Q: What does r²SCAN give for RbCdYBr5Cl in P1 (+2% uniaxial strain along [001], other dimensions held)?
A: The theoretical energy gap is 3.98 eV.

Q: What does HSE06 give for GaAl4N2As3 in R3m (+1.5% biaxial strain in the (0001) plane)?
A: The theoretical energy gap is 0.00 eV.

Q: What does HSE06 give for CaMg₂Sb₂ in No. 164?
A: The theoretical energy gap is 1.36 eV.

Q: What does PBE0+SOC give for RbIn₄I₅ in No. 87 (biaxially strained by +2.25% in the (001) plane)?
A: The theoretical energy gap is 3.12 eV.

Q: What does r²SCAN give for TiMnRhSn in No. 216 (fixed TiMnRhGe cell)?
A: The theoretical energy gap is 0.27 eV.

Q: What does HSEsol give for YCuAl₅ in No. 123?
A: The theoretical energy gap is 0.00 eV.

Task: estimate the HISS+SOC result for Nb₂Ru₃In in No. 123.
Answer: theoretical energy gap 0.00 eV

Q: What does r2SCANh give for K₂InF₅ in No. 123?
A: The theoretical energy gap is 6.60 eV.

Task: estimate the LDA result for InAl₃P₂Sb₂ in No. 8.
Answer: theoretical energy gap 0.88 eV

Task: estimate the HSE06 result for Rb₂Mg₂PSb in No. 99.
Answer: theoretical energy gap 1.82 eV

Q: What does PBE0 give for cubic perovskite CsCaBr3 in Pm-3m (+1% uniaxial strain along [001], other dimensions held)?
A: The theoretical energy gap is 6.36 eV.

Task: estimate the WC result for Rb₆OTe₂ in No. 225.
Answer: theoretical energy gap 1.37 eV

Q: What does HSE06 give for SrCuZn₂Sn in No. 44 (fixed SrAuZn₂Sn cell)?
A: The theoretical energy gap is 0.00 eV.

Task: estimate the HISS result for Ge9C in R3m.
Answer: theoretical energy gap 0.00 eV

Task: estimate the HSE06 result for In6PAs5 in P-4m2.
Answer: theoretical energy gap 0.53 eV

Q: What does TPSS give for wurtzite BeS in P63mc (at 4 GPa)?
A: The theoretical energy gap is 3.71 eV.
When BeS (F-43m) at ambient pressure is measured, the band gap is 5.5 eV.